Compound, System, Functional, Remark, Result
"Pca2₁ Hf0.5Zr0.5O2 with 6.25% Sc on cation sites, compensated by vacancies on 1.56% of O sites", "film orientation (001), biaxial strain 0%, one Hf15Zr15Sc2O63 SQS, switching path: uniform, via tetragonal", HSE06 on r2SCAN+rVV10 geometries, -, calculated bandgap energy (at the transition state) 5.50 eV
"tetragonal (P42/nmc) HfO2 with Ce on 12.5% of the cation sites, with the dopants filling adjacent cation planes in turn, normal to the polar phase's c axis", "stress-free, Hf28Ce4O64 cell", HSE06 hybrid DFT, "not checked against measurements; the tetragonal cell is distorted, and is tetragonal only on average", calculated bandgap energy (counting any defect levels) 3.92 eV
"Lu,Nb co-doped antipolar orthorhombic Pbca ZrO2 with 12.5% Lu and 12.5% Nb on the cation sites", "σ = 0, single SQS configuration, Zr24Lu4Nb4O64", HSE06 on r2SCAN+rVV10 geometries, not checked against measurements, calculated bandgap energy (counting any defect levels) 4.49 eV
polar orthorhombic (Pca21) ZrO2 with Ti on 6.25% of the cation sites, "stress-free, one quasi-random Zr30Ti2O64 cell, uniform polarization reversal with the polar and spacer layers swapping roles", HSE06 on r2SCAN+rVV10 geometries, the band's highest image may be no saddle; another path to the same state is lower, calculated bandgap energy (at the transition state) 5.25 eV
polar orthorhombic (Pca21) ZrO2 with Sb on 12.5% of the cation sites and compensating vacancies on 3.12% of the O sites, "stress-free, one quasi-random Zr28Sb4O62 cell, uniform polarization reversal with oxygen crossing the cation planes, through Pbcm", HSE06 on r2SCAN+rVV10 geometries, -, calculated bandgap energy (at the transition state) 2.98 eV
rutile TiO2 with 1 Mg_Ti and 1 V_O per 8-f.u. cell, "lowest-energy configuration found, (110) film coherently strained to SnO2, space group P1", DD-PBE0 on r2SCAN+rVV10 geometries, not checked against measurements; for one orientation of the dopants, calculated bandgap energy 4.00 eV
"Pca2₁ HfO2 with 9.38% Mg on cation sites, compensated by vacancies on 4.69% of O sites", "σ = 0, single SQS configuration, Hf29Mg3O61", HSE06 on r2SCAN+rVV10 geometries, not checked against measurements, calculated bandgap energy (counting any defect levels) 5.25 eV
"vacancy-compensated Sr-doped ZrO2 (monoclinic, P21/c) with 9.38% Sr on cation sites and 4.69% vacancies on O sites", "σ = 0, single SQS configuration, Zr29Sr3O61", HSE06 on r2SCAN+rVV10 geometries, not checked against measurements, calculated bandgap energy (counting any defect levels) 5.08 eV
"antipolar orthorhombic (Pbca) HfO2 with La on 12.5% of the cation sites, Ti on 6.25% of the cation sites and compensating vacancies on 3.12% of the O sites", "stress-free, one quasi-random Hf26La4Ti2O62 cell", r2SCAN+rVV10, not checked against measurements, calculated bandgap energy (counting any defect levels) 3.57 eV
wz-Al0.75Sc0.25N with a cation-site Y concentration of 16.7%, "(0001) thin film, in-plane biaxial strain +1%, one Al28Sc12Y8N48 quasirandom supercell, homogeneous ferroelectric switching along the path through the planar h-BN-like configuration", HSE06 on r2SCAN+rVV10 geometries, -, calculated bandgap energy (at the transition state) 2.37 eV
"antipolar orthorhombic (Pbca) ZrO2 doped with 12.5 cat.% Bi, charge-compensated by oxygen vacancies on 3.12% of the O sites", "σ = 0, single SQS configuration, Zr28Bi4O62", DFT-LDA, not checked against measurements, calculated bandgap energy (counting any defect levels) 2.46 eV
"Pca2₁ Hf0.5Zr0.5O2 with 6.25% Sm on cation sites, compensated by vacancies on 1.56% of O sites", "zero stress, one Hf15Zr15Sm2O63 SQS supercell, coherent switching path through the t-phase", HSE06 on r2SCAN+rVV10 geometries, the tetragonal structure is distorted; 4f levels left out, calculated bandgap energy (at the transition state) 5.18 eV
rutile TiO2 supercell of 16 formula units with 1 Ti replaced by Mg and another 1 Mg added interstitially, "lowest in energy of the arrangements tried, relaxed to σ_ij = 0, Cm space group", DD-PBE0 on r2SCAN+rVV10 geometries, not checked against measurements; the rutile cell can't hold a distortion that may lower it, calculated bandgap energy 3.45 eV
"vacancy-compensated Cr-doped Hf0.5Zr0.5O2 (monoclinic, P21/c) with 6.25% Cr on cation sites and 1.56% vacancies on O sites", "σ = 0, single SQS configuration, Hf15Zr15Cr2O63", HSE06 hybrid DFT, not checked against measurements, calculated bandgap energy (counting any defect levels) 4.08 eV
"tetragonal (P42/nmc) Hf0.5Zr0.5O2 with La on 12.5% of the cation sites, Si on 6.25% of the cation sites and compensating vacancies on 3.12% of the O sites", "stress-free, one quasi-random Hf13Zr13La4Si2O62 cell", HSE06 hybrid DFT, "not checked against measurements; the tetragonal cell is distorted, and is tetragonal only on average", calculated bandgap energy (counting any defect levels) 5.55 eV
"Pca2₁ Hf0.5Zr0.5O2 with 6.25% Yb on cation sites, compensated by vacancies on 1.56% of O sites", "σ = 0, single SQS configuration, Hf15Zr15Yb2O63", HSE06 hybrid DFT, not checked against measurements; 4f levels left out, calculated bandgap energy (counting any defect levels) 4.98 eV